PET-OMAD-S+D3(BJ) (machine-learned potential) predicts that GaAl2B3N6 (Amm2, #38) (under 4 GPa) has a volume of 10.0 Å³ per atom. WC gives BaSr2Nb3O9 (P-3m1, #164) a calculated band gap of 0.00 eV. r²SCAN predicts that B2NAs (R3m, #160) (remark: doubtful: it includes the strain energy of another functional's geometry) has a formation energy of 0.08 eV per atom. GGA-PBE gives Ti2N2O (Cc, #9) (-1.2% biaxial strain parallel to (001)) a longest distance from N to its first shell of neighbours of 2.289 Å and a strain normal to the (001) plane of 0.983 %.